DFT results

Q: What does PBEsol give for Ta7Pt6 [R-3m]?
A: The electronic density of states near the Fermi level (within about 0.4 eV) is 0.705 states/eV per atom, the arithmetic mean of the Voigt and Reuss shear moduli is 133.1 GPa, the isotropic Young's modulus in the Voigt–Reuss–Hill (VRH) scheme is 343.0 GPa, the C11 is 501.7 GPa, the C12 is 167.4 GPa and the C13 is 153.2 GPa.

Task: estimate the r2SCAN result for ZrNiGe [Pnma] (+1% uniaxial strain along [100]).
Answer: electronic density of states near the Fermi level (within about 0.4 eV) 0.424 states/eV per atom, E_strain 0.989 meV atom⁻¹ and longitudinal stress in uniaxial tension (+) or compression (−) 2.112 GPa

Q: What does MS2 give for Mn3Se4 [Fd-3m]?
A: The electronic density of states near the Fermi level (within about 0.4 eV) is 0.417 states/eV per atom, the spin polarization around the Fermi energy is 85.00 % and the max. atomic spin moment ms is 4.215 μB.

Task: estimate the r2SCAN result for Ag12Ga3Au [Fmm2] (remark: doubtful: the average over energy may be far from the value at the Fermi level itself, and can even change the other way).
Answer: electronic density of states near the Fermi level (within about 0.4 eV) 0.280 states/eV per atom

Q: What does PBEsol give for Cr2NiCu [P4/mmm]?
A: The electronic density of states near the Fermi level (within about 0.4 eV) is 1.047 states/eV per atom and the max. atomic spin moment ms is 1.378 μB.

Task: estimate the r2SCAN result for Zr4AlIn [Cm].
Answer: electronic density of states near the Fermi level (within about 0.4 eV) 0.895 states/eV per atom and energy relative to the ordered P-6m2 structure -4.785 meV atom⁻¹

Q: What does HSE06 give for GdSn3 [P4/mmm]?
A: The electronic density of states near the Fermi level (within about 0.4 eV) is 0.412 states/eV per atom and the max. atomic spin moment ms is 7.194 μB.

Q: What does r²SCAN+rVV10 give for NiAg2Cu2Ir2 [P1] (Cm order with 46% unlike pairs) (remark: doubtful: the average over energy may be far from the value at the Fermi level itself, and can even change the other way)?
A: The electronic density of states near the Fermi level (within about 0.4 eV) is 0.785 states/eV per atom.

Q: What does r2SCAN give for W17O47 [P2/m]?
A: The electronic density of states near the Fermi level (within about 0.4 eV) is 0.217 states/eV per atom.

Q: What does optPBE-vdW give for RuIrNi4Al2C [P4/mmm] (+3.6% uniaxial strain along [110])?
A: The electronic density of states near the Fermi level (within about 0.4 eV) is 0.615 states/eV per atom.

Q: What does r²SCAN+SOC give for SrCa5Pt3Li3 [Cm] (at 0.5 GPa) (remark: doubtful: the average over energy may be far from the value at the Fermi level itself, and can even change the other way)?
A: The electronic density of states near the Fermi level (within about 0.4 eV) is 0.522 states/eV per atom.

Q: What does OFR2 give for CrIr2Ni9 [P4/mmm] (on the lattice of CrFe2Ni9)?
A: The electronic density of states near the Fermi level (within about 0.4 eV) is 1.532 states/eV per atom, the spin polarization around the Fermi energy is 12.70 % and the max. atomic spin moment ms is 2.380 μB.